DFT results

Calculations on the tetragonal KNaEuNbO5 (1 0 0) surface in P4/nmm, no. 129 (5.6 Å thick) with DFT (PBEsol) yield a largest spin moment on one atom of 6.011 μB.
With PBEsol+SOC, we obtain for the tetragonal Np2Pd2In (1 0 0) surface in P4/mbm, no. 127 (3.8 Å thick) (remark: not the ground state) a largest spin moment on one atom of 3.721 μB and a largest orbital moment on one atom, in size of 3.852 μB.
With PBEsol+SOC, we obtain for monoclinic GdBiO3 in Cm, no. 8 a largest spin moment on one atom of 6.735 μB and a largest orbital moment on one atom, in size of 0.017 μB.
With r2SCAN meta-GGA, we obtain for monoclinic BaMnAs2O8 in C2/m, no. 12 (remark: not the ground state) a largest spin moment on one atom of 2.595 μB.
Calculations on the tetragonal Cs2MnF2Cl4 (1 0 0) surface in I4/mmm, no. 139 (3.4 Å thick) with r²SCAN+rVV10 yield a largest spin moment on one atom of 2.662 μB.
With mBEEF, we obtain for Re substituting for Cu in CuBS2 in I-42d (10% Re) (remark: doubtful: differences from other cells or methods may come from unequal k-meshes, smearings or other settings) a largest spin moment on one atom of 1.184 μB.
Calculations on a (001) film of GdP (gadolinium monophosphide) (around 8 Å in thickness) with HSE06 hybrid DFT yield a largest spin moment on one atom of 6.885 μB.
With AK13, we obtain for F(O) (site 1 of 4) in triclinic K2PbO2 (potassium plumbite) in P-1, no. 2 (1 in every 16 substituted) (remark: doubtful: the result may have an error that comes from the set-up or the analysis) a largest spin moment on one atom of 0.254 μB.
With HSE06 hybrid DFT, we obtain for neutral V(Sb) in half-Heusler ErPtSb (24-atom host supercell) a largest spin moment on one atom of 3.027 μB.
Calculations on monoclinic Zr3US4Se4 in Pm, no. 6 with HSE06 hybrid DFT yield a largest spin moment on one atom of 1.849 μB.
Calculations on neutral V(H) (site 1 of 2) in monoclinic CaH4SeO6 in C2/c, no. 15 (24-atom host supercell) with DFT (PBEsol) (remark: doubtful: two programs disagree under PBEsol) yield a largest spin moment on one atom of 0.614 μB.
With r²SCAN+rVV10, we obtain for tetragonal NiTaO4 in I4_1md, no. 109 a largest spin moment on one atom of 0.985 μB.
Calculations on Mo(Nb) in monoclinic NbOBrI2 in C2/m, no. 12 (1 in every 6 substituted) with r²SCAN+rVV10 (remark: doubtful: the result may have an error that comes from the set-up or the analysis) yield a largest spin moment on one atom of 0.550 μB.
With vdW-DF2, we obtain for the orthorhombic NbCo6Al5 (0 1 0) surface in Cmmm, no. 65 (6.1 Å thick) (remark: doubtful) a largest spin moment on one atom of 0.212 μB.
Calculations on Mn(Ti) (site 2 of 2) in rhombohedral La4Ti3O12 in R-3, no. 148 (1 in every 6 substituted) with r²SCAN+rVV10 (remark: doubtful: differences from other cells or methods may come from unequal k-meshes, smearings or other settings) yield a largest spin moment on one atom of 2.543 μB.
With rMS-RPBEl, we obtain for neutral V(In) (site 2 of 2) in monoclinic ScInAlN3 in P2/m, no. 10 (48-atom host supercell) a largest spin moment on one atom of 0.080 μB.